Computed values

## sodium yttrium plutonium chloride NaYPuCl<sub>6</sub> (P-31c, no. 163)
r²SCAN+U results
occupation n_3p per Cl atom: 5.5
chlorine 3p band centre (filled states only, valence band top at zero): -5.73 eV

## C10H14O3 (P21)
r²SCAN+rVV10 results
occupation n_2p per C atom: 2.8
carbon 2p band centre (filled states only, valence band top at zero): -4.78 eV
occupation n_1s per H atom: 0.7
hydrogen 1s band centre (filled states only, valence band top at zero): -4.91 eV
occupation n_2p per O atom: 4.6
oxygen 2p band centre (filled states only, valence band top at zero): -4.30 eV

## intermetallic La<sub>2</sub>NiAuZn (P2<sub>1</sub>/m, no. 11)
r2SCAN results
occupation n_5d per Au atom: 9.6
Au 5d-band center vs. E<sub>F</sub> (occupied states): -4.93 eV
occupation n_3d per Zn atom: 10
Zn 3d-band center vs. E<sub>F</sub> (occupied states): -7.34 eV

## Sb2 Si1 Zr1 (Pm, no. 6)
r2SCAN results
occupation n_4d per Zr atom: 3.2
Zr 4d-band center vs. E<sub>F</sub> (occupied states): -2.73 eV
occupation n_3p per Si atom: 2.7
Si 3p-band center vs. E<sub>F</sub> (occupied states): -4.16 eV
occupation n_5s per Sb atom: 1.6
Sb 5s-band center vs. E<sub>F</sub> (occupied states): -9.67 eV